Simulation summary

- anatase TiO₂, vacancy-assisted diffusion of substitutional S on O sites, path: the lowest for long-range travel, charge +2: r²SCAN (remark: not checked against measurements) migration barrier 2.00 eV
- IrAl (Pm3̄m, no. 221), Ge diffusing by the vacancy mechanism, substitutional on the Al site, paired with V_Al: RPBE on r2SCAN geometries (remark: not checked against measurements; an upper bound; activation energies built on it missed their lab check) migration barrier (in all three dimensions) 2.23 eV, top of the highest hop in which the guest moves (above the lowest guest-vacancy pair) 1.37 eV
- RhAl (Pm3̄m, no. 221), Zr diffusing by the vacancy mechanism, substitutional on the Rh site, paired with V_Rh: RPBE on r2SCAN geometries (remark: not checked against measurements; an upper bound; activation energies built on it missed their lab check) migration barrier (in all three dimensions) 3.40 eV, top of the highest hop in which the guest moves (above the lowest guest-vacancy pair) 1.95 eV
- IrSi (Pnma), Be migration by the interstitial mechanism, axes b < a < c: RPBE on r2SCAN geometries (remark: not checked against measurements) migration barrier (in all three dimensions) 1.56 eV, solution energy at the highest saddle (against bulk Be) 1.43 eV
- Ni₃Si (Pm3̄m, no. 221), migration of the Mn interstitial: optB86b-vdW on r2SCAN geometries (remark: not checked against measurements) migration barrier (within the (100) plane) 0.66 eV, migration barrier (in all three dimensions) 1.26 eV, solution energy at the highest saddle (against bulk Mn) 4.27 eV, energy of the true interstitial above the lowest form, where it takes a host atom's site 0.55 eV, migration barrier as a true interstitial, never resting on a host atom's site 0.92 eV
- diffusion of the interstitial F along the coincidence interface of Al3Sc(111) with O-terminated α-quartz SiO2(0001), commensurate 3:4 interface supercell, rotated 30°, SiO₂ strained 1.7%/1.7%: r²SCAN (remark: this method missed its lab check; an idealized interface; a lower structure may exist) migration barrier (along [10-1]) 2.09 eV, migration barrier (along [-12-1]) 2.09 eV, migration barrier in the easiest direction minus the bulk's 1.50 eV, migration barrier in the easiest direction minus the bulk's, plus the segregation energy -2.12 eV
- diffusion of the O vacancy along the (011) twin boundary in monoclinic HfO2, charge +2: DD-PBE0 (remark: the same calculation in r2SCAN missed its lab check; no finite-size charge correction; the two grains differ in potential) migration barrier (along [100]) 1.84 eV, migration barrier (in the plane, perpendicular to [100]) 1.89 eV, migration barrier in the easiest direction minus the bulk's 1.01 eV
- B4 ZnO, migration of the Au interstitial, path: the lowest for long-range travel, charge +1: GGA-PBEsol (remark: not checked against measurements) migration barrier 1.01 eV